formula; symmetry; system; functional; remark; result; expt.
BaNbB4; P6/mmm; -; TM; -; density of states within about 0.2 eV of the Fermi level 0.308 states/eV per atom; -
β-MoGe2; I4/mmm; -1.2% biaxial strain in the (100) plane; DFT-r2SCAN; -; "density of states within about 0.2 eV of the Fermi level 0.140 states/eV per atom; energy relative to the unstrained cell 5.748 meV/atom; mean in-plane stress, positive in tension -5.003 GPa"; -
Co3Ni; P-6m2; -0.5% biaxial strain in the (0001) plane; r2SCAN-L; -; magnetic moment 1.43 μB/atom; -
MgSiO3; Pbca; shear strain of +4.5% between the [010] and [001] directions; DFT-HSE06; -; computed band gap 6.68 eV; unstrained MgSiO3 (enstatite, Pbca): band gap = 8.8 eV (300 K, normal-incidence specular reflectance)
Ca2VO4; Pbam; spins alternating (010) planes; BLYP; -; largest spin moment on one atom 0.987 μB; -
Cu4I3Cl; P-43m; -; GFN1-xTB (tight binding); -; hole mass (harmonic mean over directions) 1.102 m_e; -
Pb3GeO5; P-43m; -; DFT-PBEsol; -; "lowest optical phonon at the zone centre (negative if imaginary) -146.3 cm⁻¹; mean electronic relative permittivity 6.835; long-wavelength refractive index (mean over directions) 2.615; birefringence (extraordinary less ordinary index) 0.000"; -
SmSnO; P4/nmm; in the unit cell of LuSnO; PBEsol+SOC; -; magnetic moment 1.72 μB/atom; -
Ti2NbCo8Al; Fmmm; ε_biax = +1% in the (001) plane; DFT-HSE06; -; computed band gap 0.00 eV; -
FeRuCo16; C2/m; -; DFT-r2SCAN; -; computed band gap 0.00 eV; -
Ga2Al2AsSb3; Fmm2; chemically ordered, Amm2; DFT-PBEsol; doubtful: the gap is so narrow that the bands may be inverted; hole mass (harmonic mean over directions) 0.120 m_e; -
Na2BaNb2O7; I4/mmm; -; DFT-r2SCAN; -; formation energy -2.87 eV/atom; -